Simulation summary

With r2SCAN with HSE06 band edges, we obtain for a Rb-on-Th antisite in rubidium thorium molybdenum oxide (Rb4ThMo4O16) (C2/c, #15) a number of unpaired electrons in the +1 charge state of 0.00, a number of unpaired electrons in the 0 charge state of 1, a number of unpaired electrons in the -1 charge state of 0.00, a number of unpaired electrons in the -2 charge state of 1 and a number of unpaired electrons in the -3 charge state of 0.00.

Calculations on the complex formed by an O vacancy and Sc replacing Mg in magnesia with PBE0 yield an ε(+3/+2) − Ev of 2.28 eV, an ε(+2/+1) − Ev of 3.53 eV and an ε(+1/0) − Ev of 6.10 eV.

Calculations on Pd replacing Zr in t-zirconium oxide with r2SCAN with HSE06 band edges yield an emission linewidth at room temperature for electron capture by the 0 charge state of 0.73 eV.

Calculations on K replacing Ba in Ba-Sn compound Ba2Sn (Pnma, #62) (site 4c at 0.02 0.25 0.18) with DD-RSH-CAM yield an ε(0/−1) − Ev of 0.00 eV and an Ec − ε(0/−1) of 0.24 eV.

With r2SCAN with HSE06 band edges, we obtain for vanadium replacing Ti in bismuth pyrotitanate (C2/m, #12) a photoluminescence linewidth at room temperature for recombination of a valence-band hole with the defect in charge state 0 of 0.67 eV.

Calculations on Ga on Sn's site next to Ga on Sn's site in rutile SnO2 (P42/mnm) with r2SCAN meta-GGA yield an E(d = 4.76 Å) − E(nearest pair) for q = -2 (lowest found) of -0.15 eV.

With r2SCAN meta-GGA, we obtain for the Cu3S3TeV (10-11) surface (R3m, #160) (outermost layer a half-occupied layer of Cu, subsurface Te, from the bulk band edges) an ionization potential of 4.3 eV.

Calculations on an Ag self-interstitial in chalcopyrite silver aluminium telluride with DD-RSH-CAM yield an ε(+1/0) − Ev of 2.12 eV, an Ec − ε(+1/0) of 0.37 eV, an ε(0/−1) − Ev of 2.19 eV and an Ec − ε(0/−1) of 0.30 eV.

Calculations on F vacancy in KY3F10 (Fm-3m) (site 48h at 0 0.17 0.17, in the growth that favours it most) with r2SCAN with HSE06 band edges (remark: further charges may be stable) yield a ΔEf(q = +1) with the Fermi energy at the VBM of -6.48 eV, a ΔEf(q = 0) with the Fermi energy at the VBM of 0.85 eV and a ΔEf(q = -1) with the Fermi energy at the VBM of 8.98 eV.

Calculations on the IGZO (11-20) surface (R3m, #160) (outermost layer ZnInGaO4, subsurface ZnInGaO4) with r2SCAN meta-GGA yield a direction-averaged surface stress (tensile positive) of 1.2 N/m.

With PBE0, we obtain for the complex formed by Mg replacing Hf and Ba replacing Hf in monoclinic hafnium dioxide (P21/c, #14) (remark: the host may rearrange around Ba_Hf–Mg_Hf(0); the host may rearrange around Ba_Hf(0)) a binding energy Eb for Ba(Hf) (q = 0) + Mg(Hf) (q = 0) ⇌ (Ba(Hf)–Mg(Hf)) (q = 0) (positive = bound) of 1.67 eV.

With r2SCAN+rVV10, we obtain for a neutral Zn vacancy in barium zinc bismuth oxide (Ba2Zn2Bi2O) (P63/mmc, #194) (Zn-rich) a formation enthalpy of 1.1 eV.